{"formula": "hexagonal lanthanum sesquioxide", "sg": "P-3m1, trigonal", "case": "Cl substitutional on O, site 1a, first shell 6 × La and 6 × O at 2.94 Å on average, μi = μi(elemental)", "xc": "hybrid DFT (HSE06)", "remark": "not checked against measurements", "formation energy with Fermi level at valence band top (charge 0) [eV]": 3.34}
{"formula": "t-zirconium(IV) oxide", "case": "Ta in an interstitial position, at the chemical-potential limit giving the lowest formation energy, Δμ(Ta) = 0 eV (elemental reference)", "xc": "r2SCAN with HSE06 band edges", "remark": "a lower state may be missing; not checked against measurements", "formation energy with Fermi level at valence band top (charge +3) [eV]": -7.48, "formation energy with Fermi level at valence band top (charge +2) [eV]": -3.87, "formation energy with Fermi level at valence band top (charge +1) [eV]": -0.26}
{"formula": "rhombohedral lanthanum aluminium oxide", "sg": "R-3c, rhombohedral", "case": "Ti in an interstitial position, atoms exchanged with reservoirs of the pure elements", "xc": "hybrid DFT (HSE06)", "remark": "a lower state may be missing; a hybrid suits this metal reservoir poorly; not checked against measurements", "formation energy with Fermi level at valence band top (charge +2) [eV]": -0.96, "formation energy with Fermi level at valence band top (charge +1) [eV]": 2.74, "formation energy with Fermi level at valence band top (charge 0) [eV]": 7.74}
{"formula": "wurtzite GaN", "sg": "P63mc", "case": "interstitial Ni, in the growth that favours it most, with chemical potentials relative to the elements of -0.66 eV for Ni", "xc": "r2SCAN with HSE06 band edges", "remark": "a lower state may be missing; not checked against measurements", "formation energy with Fermi level at valence band top (charge +2) [eV]": 2.03, "formation energy with Fermi level at valence band top (charge +1) [eV]": 3.30, "formation energy with Fermi level at valence band top (charge 0) [eV]": 5.34, "formation energy with Fermi level in mid gap [eV]": 4.90}
{"formula": "diarsenic triselenide", "sg": "C2/m, monoclinic", "case": "B substitutional on As, 4i site, CN = 6 (Se), d_avg = 2.69 Å, optimal growth limit for incorporation, with μ_B − μ_B(elemental) = -0.44 eV and μ_As − μ_As(elemental) = -0.26 eV", "xc": "r2SCAN+rVV10 with HSE06 band edges", "remark": "not checked against measurements", "formation energy with Fermi level at valence band top (charge 0) [eV]": 0.79, "formation energy with Fermi level at valence band top (charge -1) [eV]": 2.10, "formation energy with Fermi level at valence band top (charge -2) [eV]": 2.42, "formation energy with Fermi level in mid gap [eV]": 0.79}
{"formula": "sphalerite zinc monoselenide", "case": "B substitutional on Zn, best-case growth conditions for incorporation, μ_B = -0.17 eV and μ_Zn = -1.4 eV with the elemental standard states as zero", "xc": "r2SCAN with HSE06 band edges", "remark": "not checked against measurements", "formation energy with Fermi level at valence band top (charge +1) [eV]": 0.18, "formation energy with Fermi level at valence band top (charge -1) [eV]": 5.06, "formation energy with Fermi level in mid gap [eV]": 1.39}
{"formula": "bixbyite diindium trioxide", "sg": "Ia-3, cubic", "case": "Ge substitutional on In, site 8a, first shell 6 × O at 2.18 Å on average, in the dopant's best-case growth limit, with Ge at 0 eV and In at -0.51 eV versus their elemental reference phases", "xc": "r2SCAN with HSE06 band edges", "remark": "not checked against measurements", "formation energy with Fermi level at valence band top (charge +1) [eV]": -2.52, "formation energy with Fermi level in mid gap [eV]": -1.22}
{"formula": "wurtzite cadmium(II) selenide", "case": "C in an interstitial position, at the chemical-potential limit giving the lowest formation energy, Δμ(C) = 0 eV (elemental reference)", "xc": "r2SCAN+rVV10 with HSE06 band edges", "remark": "a lower state may be missing; the defect may not keep this charge in a larger cell; an unsure finite-size correction; not checked against measurements", "formation energy with Fermi level at valence band top (charge +4) [eV]": 3.92}
{"formula": "magnesium monoxide", "sg": "Fm-3m, cubic", "case": "Ni in an interstitial position, at the chemical-potential limit giving the lowest formation energy, Δμ(Ni) = 0 eV (elemental reference)", "xc": "r2SCAN with HSE06 band edges", "remark": "a lower state may be missing; an unsure finite-size correction; not checked against measurements", "formation energy with Fermi level at valence band top (charge +3) [eV]": 1.61}
{"formula": "ferroelectric lithium metaniobate", "case": "W substitutional on Li, atoms exchanged with reservoirs of the pure elements", "xc": "hybrid DFT (HSE06)", "remark": "a hybrid suits this metal reservoir poorly; not checked against measurements", "formation energy with Fermi level at valence band top (charge +4) [eV]": -11.04, "formation energy with Fermi level at valence band top (charge +3) [eV]": -7.26, "formation energy with Fermi level at valence band top (charge +2) [eV]": -3.42, "formation energy with Fermi level at valence band top (charge +1) [eV]": 0.66, "formation energy with Fermi level at valence band top (charge 0) [eV]": 4.86, "formation energy with Fermi level at valence band top (charge -1) [eV]": 9.06}
{"formula": "ordered Sc0.125Al0.875N", "sg": "Cm, monoclinic", "case": "W substitutional on Sc, chemically ordered alloy, elemental reservoirs (Δμi = 0 for all species)", "xc": "hybrid DFT (HSE06)", "remark": "a hybrid suits this metal reservoir poorly; not checked against measurements", "formation energy with Fermi level at valence band top (charge -1) [eV]": 11.31, "formation energy with Fermi level at valence band top (charge -2) [eV]": 16.31}
{"formula": "wurtzite aluminium nitride", "case": "Au substitutional on Al, best-case growth conditions for incorporation, μ_Au = 0 eV and μ_Al = -2.23 eV with the elemental standard states as zero", "xc": "r2SCAN with HSE06 band edges", "remark": "an unsure finite-size correction; not checked against measurements", "formation energy with Fermi level at valence band top (charge -3) [eV]": 17.89, "formation energy with Fermi level at valence band top (charge -4) [eV]": 23.66}
{"formula": "cubic cadmium monosulfide", "sg": "F-43m, cubic", "case": "Er substitutional on Cd, best-case growth conditions for incorporation, μ_Er = -3.51 eV and μ_Cd = 0 eV with the elemental standard states as zero", "xc": "r2SCAN with HSE06 band edges", "remark": "the guest's 4f shell is frozen; not checked against measurements", "formation energy with Fermi level at valence band top (charge +1) [eV]": -0.93, "formation energy with Fermi level in mid gap [eV]": 0.12}
{"formula": "ferroelectric lithium metatantalate", "sg": "R3c, rhombohedral", "case": "C substitutional on O, best-case growth conditions for incorporation, μ_C = 0 eV and μ_O = -3.96 eV with the elemental standard states as zero", "xc": "r2SCAN with HSE06 band edges", "remark": "not checked against measurements", "formation energy with Fermi level at valence band top (charge -2) [eV]": 11.26}
{"formula": "Zn2SnO4", "sg": "P4122", "case": "Bi on Zn's site, on the 4c site with 4 O neighbours at a mean 1.99 Å, in the growth that favours it most, with chemical potentials relative to the elements of 0 eV for Bi and -1.03 eV for Zn", "xc": "r2SCAN with HSE06 band edges", "remark": "not checked against measurements", "formation energy with Fermi level at valence band top (charge +2) [eV]": -2.36, "formation energy with Fermi level at valence band top (charge +1) [eV]": -1.54, "formation energy with Fermi level in mid gap [eV]": 0.10}
{"formula": "zinc-blende GaAs", "sg": "F-43m", "case": "interstitial Mo, in the growth that favours it most, with chemical potentials relative to the elements of -0.13 eV for Mo", "xc": "r2SCAN with HSE06 band edges", "remark": "a lower state may be missing; an unsure finite-size correction; not checked against measurements", "formation energy with Fermi level at valence band top (charge +3) [eV]": 2.87}
{"formula": "tetragonal lead(II) titanate", "sg": "P4mm, tetragonal", "case": "Si substitutional on Pb, best-case growth conditions for incorporation, μ_Si = -3.77 eV and μ_Pb = 0 eV with the elemental standard states as zero", "xc": "r2SCAN with HSE06 band edges", "remark": "a lower state may be missing; not checked against measurements", "formation energy with Fermi level at valence band top (charge +1) [eV]": 1.60, "formation energy with Fermi level at valence band top (charge 0) [eV]": 4.34}
{"formula": "tetragonal BaTiO3", "sg": "P4mm", "case": "Co on Ti's site, in the growth that favours it most, with chemical potentials relative to the elements of -1.57 eV for Co and -8.32 eV for Ti", "xc": "r2SCAN with HSE06 band edges", "remark": "the perfect host is probably unstable at 0 K; not checked against measurements", "formation energy with Fermi level at valence band top (charge -3) [eV]": 6.94, "formation energy with Fermi level in mid gap [eV]": 0.58}
{"formula": "YAl3N4", "sg": "Cm, monoclinic", "case": "Cr substitutional on Y, chemically ordered alloy, growth conditions giving the lowest formation energy, Δμ(Cr) = 0 eV, Δμ(Y) = -2.17 eV with respect to elemental Cr and Y", "xc": "r2SCAN with HSE06 band edges", "remark": "the host itself is unstable; the chemical potentials are unsure; an unsure finite-size correction; not checked against measurements", "formation energy with Fermi level at valence band top (charge +3) [eV]": -4.52}
{"formula": "3R-MoS2", "sg": "R3m", "case": "C on Mo's site, in the growth that favours it most, with chemical potentials relative to the elements of 0 eV for C and -2.97 eV for Mo", "xc": "r2SCAN+rVV10 with HSE06 band edges", "remark": "not checked against measurements", "formation energy with Fermi level at valence band top (charge +1) [eV]": 5.00, "formation energy with Fermi level at valence band top (charge 0) [eV]": 4.93, "formation energy with Fermi level at valence band top (charge -1) [eV]": 5.49, "formation energy with Fermi level at valence band top (charge -2) [eV]": 6.58, "formation energy with Fermi level in mid gap [eV]": 4.77}
{"formula": "alpha-germanium", "case": "substitutional Ta dopant, best-case growth conditions for incorporation, μ_Ta = -0.67 eV and μ_Ge = 0 eV with the elemental standard states as zero", "xc": "r2SCAN with HSE06 band edges", "remark": "an unsure finite-size correction; not checked against measurements", "formation energy with Fermi level at valence band top (charge -1) [eV]": 4.02, "formation energy with Fermi level at valence band top (charge -2) [eV]": 5.71, "formation energy with Fermi level in mid gap [eV]": 3.64}
{"formula": "β-gallium sesquioxide", "sg": "C2/m, monoclinic", "case": "Zn in an interstitial position, at the chemical-potential limit giving the lowest formation energy, Δμ(Zn) = -0.3 eV (elemental reference)", "xc": "r2SCAN with HSE06 band edges + a hydrogenic model with r2SCAN's band mass", "remark": "a lower state may be missing; not checked against measurements", "formation energy with Fermi level at valence band top (charge +1) [eV]": 0.56, "formation energy with Fermi level at valence band top (charge 0) [eV]": 4.72}
{"formula": "t-tellurium", "case": "Si in an interstitial position, at the chemical-potential limit giving the lowest formation energy, Δμ(Si) = -0.24 eV (elemental reference)", "xc": "r2SCAN+rVV10 with HSE06 band edges", "remark": "an unsure finite-size correction; a lower state may be missing; not checked against measurements", "formation energy with Fermi level at valence band top (charge +2) [eV]": 1.63, "formation energy with Fermi level at valence band top (charge +1) [eV]": 1.87, "formation energy with Fermi level at valence band top (charge 0) [eV]": 2.15, "formation energy with Fermi level at valence band top (charge -2) [eV]": 3.38, "formation energy with Fermi level in mid gap [eV]": 2.15}
{"formula": "orthorhombic germanium(II) selenide", "case": "Na substitutional on Ge, best-case growth conditions for incorporation, μ_Na = -2.1 eV and μ_Ge = 0 eV with the elemental standard states as zero", "xc": "r2SCAN+rVV10 with HSE06 band edges", "remark": "not checked against measurements", "formation energy with Fermi level at valence band top (charge -1) [eV]": 1.01, "formation energy with Fermi level in mid gap [eV]": 0.33}